{"compound": "gaseous Ti(SH)⁻", "system": "triplet, anion of: (sulfanyl)titanium", "method": "ωB97X-D3(BJ)", "ZPE [eV]": 0.210}
{"compound": "gaseous MoF2(OH)⁺", "system": "triplet, cation of: difluoro(hydroxo)molybdenum", "method": "ωB97X-D3(BJ)", "ZPE [eV]": 0.462, "harmonic frequency of the softest vibrational mode [cm^-1]": 98, "ω_max (harmonic) [cm^-1]": 3756}